DFT results

| crystal | symmetry | case | theory | remark | result |
|---|---|---|---|---|---|
| wurtzite ZnO | P63mc | missing oxygen atom next to an interstitial hydrogen atom, M_tot = 1 μ_B at q = +2, M_tot = 0 μ_B at q = +1, metastable state at q = +1 | r2SCAN + one-dimensional multiphonon theory with HSE06 coupling | one charge is never the lowest (negative U); the pair isn't bound at some charges; one charge would lose its carrier to a band; near or past the s-wave limit, so it only shows fast capture; such values missed their lab check badly, and real capture can be far faster | σn (direct multiphonon, 300 K, q = +2) 2.5e-12 cm² |
| cubic Y2O3 | Ia-3 | missing oxygen atom, total spin moment of 1 μB in the +1 charge state and 0 μB in the 0 charge state | HSE06 + one-dimensional multiphonon theory | other routes probably dominate; such values missed their lab check badly, and real capture can be far faster | σn (direct multiphonon, 300 K, q = +1) 9.4e-15 cm²; σn (direct multiphonon, 150 K, q = +1) 8.9e-15 cm²; σn (direct multiphonon, 450 K, q = +1) 1.3e-14 cm²; Cn (300 K, direct multiphonon capture, defect charge q = +1 before capture) 1.5e-07 cm³/s; Eσ for electron capture near 300 K, initial charge state q = +1 0.02 eV |
| monoclinic HfO2 | - | substitutional silver impurity at the hafnium site, M_tot = 1 μ_B at q = +2, M_tot = 0 μ_B at q = +1, metastable state at q = +1 | DD-r2SCAN + one-dimensional multiphonon theory with HSE06 coupling | the host also self-traps holes; from an extrapolated curve; such values missed their lab check badly, and real capture can be far faster | hole capture cross section by direct multiphonon emission at room temperature for the defect in charge state +1 1.3e-18 cm² |
| diamond cubic Si | - | substitutional beryllium, total spin moment of 1 μB in the -1 charge state and 0 μB in the -2 charge state | HSE06 + one-dimensional multiphonon theory | from an extrapolated curve; other routes probably dominate; such values missed their lab check badly, and real capture can be far faster | hole capture cross section by direct multiphonon emission at room temperature for the defect in charge state -2 2.7e-14 cm²; hole capture cross section by direct multiphonon emission at 150 K for the defect in charge state -2 2.1e-14 cm²; hole capture cross section by direct multiphonon emission at 450 K for the defect in charge state -2 4e-14 cm²; direct multiphonon hole capture coefficient at room temperature for the defect in charge state -2 4.2e-07 cm³/s; Ea of the hole-capture cross-section σp(T) around 300 K (initial charge state q = -2) 0.02 eV |
| β-Si3N4 | P63/m | Pb on Si's site, net spin 0 μB at charge 0 and 1 μB at charge -1 | r2SCAN + one-dimensional multiphonon theory with HSE06 coupling | one charge is never the lowest (negative U); such values missed their lab check badly, and real capture can be far faster | σn (direct multiphonon, 300 K, q = 0) 3.5e-18 cm² |
| Si2N2O | Cmc21 | interstitial hydrogen atom, total spin moment of 1 μB in the 0 charge state and 0 μB in the -1 charge state | HSE06 + one-dimensional multiphonon theory | one charge is never the lowest (negative U); one vibration describes it poorly; depends on where the coupling is taken; such values missed their lab check badly, and real capture can be far faster | σn (direct multiphonon, 300 K, q = 0) 4.5e-16 cm²; σn (direct multiphonon, 150 K, q = 0) 5.4e-16 cm²; σn (direct multiphonon, 450 K, q = 0) 5e-16 cm²; Cn (300 K, direct multiphonon capture, defect charge q = 0 before capture) 7.7e-09 cm³/s; Eσ for electron capture near 300 K, initial charge state q = 0 0.00 eV |
| bixbyite In2O3 | - | substitutional aluminum impurity at the indium site, In site type: 6 × O at mean 2.19 Å, spin polarization 1 μB at q = +1 and 0 μB at q = 0, metastable minimum used for q = 0 | DD-r2SCAN + one-dimensional multiphonon theory with HSE06 coupling | the host also self-traps holes; from an extrapolated curve; such values missed their lab check badly, and real capture can be far faster | hole capture cross section by direct multiphonon emission at room temperature for the defect in charge state 0 7.4e-15 cm² |
| wurtzite GaN | P63mc | interstitial tungsten atom, M_tot = 1 μ_B at q = +3, M_tot = 2 μ_B at q = +2, metastable state at q = +2 | HSE06 + one-dimensional multiphonon theory | from an extrapolated curve; near or past the s-wave limit, so it only shows fast capture; depends on where the coupling is taken; such values missed their lab check badly, and real capture can be far faster | σn (direct multiphonon, 300 K, q = +3) 5.5e-14 cm²; σn (direct multiphonon, 150 K, q = +3) 5.2e-14 cm²; σn (direct multiphonon, 450 K, q = +3) 7.3e-14 cm²; Cn (300 K, direct multiphonon capture, defect charge q = +3 before capture) 1.4e-06 cm³/s; Eσ for electron capture near 300 K, initial charge state q = +3 0.01 eV |
| alpha-quartz SiO2 | P3221 | interstitial hydrogen atom, total spin moment of 0 μB in the +1 charge state and 1 μB in the 0 charge state | DD-r2SCAN + one-dimensional multiphonon theory with HSE06 coupling | one charge is never the lowest (negative U); one vibration describes it poorly; from an extrapolated curve; other routes probably dominate; such values missed their lab check badly, and real capture can be far faster | σn (direct multiphonon, 300 K, q = +1) 4.6e-15 cm² |
| 4H-SiC | P63mc | substitutional arsenic impurity at the silicon site next to a missing carbon atom, hk pair with h on the Si sublattice and k on the C sublattice, net magnetic moment 1 μB when the charge is 0 and 0 μB when it is -1 | HISS + one-dimensional multiphonon theory with HSE06 coupling | depends on where the coupling is taken; such values missed their lab check badly, and real capture can be far faster | σn (direct multiphonon, 300 K, q = 0) 9.2e-16 cm² |
| zincblende GaAs | F-43m | antisite arsenic on the gallium sublattice, total spin moment of 0 μB in the +2 charge state and 1 μB in the +1 charge state | HSE06 + one-dimensional multiphonon theory | from an extrapolated curve; other routes probably dominate; such values missed their lab check badly, and real capture can be far faster | σn (direct multiphonon, 300 K, q = +2) 6.6e-22 cm²; σn (direct multiphonon, 150 K, q = +2) 1.2e-24 cm²; σn (direct multiphonon, 450 K, q = +2) 4e-20 cm²; Cn (300 K, direct multiphonon capture, defect charge q = +2 before capture) 3.2e-14 cm³/s; Eσ for electron capture near 300 K, initial charge state q = +2 0.26 eV |
| zincblende Si0.5Ge0.5 | F-43m | missing germanium atom, ordered alloy, total magnetic moment 0 μB for q = 0 and 1 μB for q = -1 | DD-r2SCAN + one-dimensional multiphonon theory with HSE06 coupling | the same atoms are lower as another defect; the spin is unsure; from an extrapolated curve; such values missed their lab check badly, and real capture can be far faster | σn (direct multiphonon, 300 K, q = 0) 1.3e-19 cm² |
| w-AlN | - | antisite nitrogen on the aluminum sublattice, total spin moment of 1 μB in the +1 charge state and 0 μB in the 0 charge state | HISS + one-dimensional multiphonon theory with HSE06 coupling | from an extrapolated curve; such values missed their lab check badly, and real capture can be far faster | hole capture cross section by direct multiphonon emission at room temperature for the defect in charge state 0 3.2e-16 cm² |
| α-Al2O3 | - | substitutional calcium impurity at the aluminum site, total spin moment of 1 μB in the 0 charge state and 0 μB in the -1 charge state | DD-r2SCAN + one-dimensional multiphonon theory with HSE06 coupling | from an extrapolated curve; near or past the s-wave limit, so it only shows fast capture; such values missed their lab check badly, and real capture can be far faster | hole capture cross section by direct multiphonon emission at room temperature for the defect in charge state -1 3.8e-14 cm² |
| InGaZnO4 | P2/m | substitutional iridium impurity at the gallium site, no cation disorder, net spin moment per supercell 0 μB in charge state +2 and 1 μB in charge state +1 | r2SCAN + one-dimensional multiphonon theory with HSE06 coupling | a lower electronic state was found; such values missed their lab check badly, and real capture can be far faster | hole capture cross section by direct multiphonon emission at room temperature for the defect in charge state +1 2.6e-19 cm² |
| zinc-blende InP | F-43m | Fe on In's site, net spin 5 μB at charge 0 and 4 μB at charge -1 | r2SCAN + one-dimensional multiphonon theory with HSE06 coupling | this level is far from its measurements; other routes probably dominate; such values missed their lab check badly, and real capture can be far faster | σn (direct multiphonon, 300 K, q = 0) 1.3e-20 cm² |
| beta-Ga2O3 | - | missing oxygen atom next to an interstitial hydrogen atom, O site type: 3 × Ga at mean 1.91 Å, spin polarization 1 μB at q = +2 and 0 μB at q = +1, metastable minimum used for q = +1 | r2SCAN + one-dimensional multiphonon theory with HSE06 coupling | one charge is never the lowest (negative U); the pair isn't bound at some charges; near or past the s-wave limit, so it only shows fast capture; such values missed their lab check badly, and real capture can be far faster | σn (direct multiphonon, 300 K, q = +2) 2.5e-13 cm² |
| monoclinic ZrO2 | - | substitutional mercury impurity at the zirconium site, total spin moment of 1 μB in the -3 charge state and 0 μB in the -4 charge state | r2SCAN + one-dimensional multiphonon theory with HSE06 coupling | one charge is never the lowest (negative U); it has rearranged away from the named sites; the host also self-traps holes; other routes probably dominate; such values missed their lab check badly, and real capture can be far faster | hole capture cross section by direct multiphonon emission at room temperature for the defect in charge state -4 2.1e-21 cm² |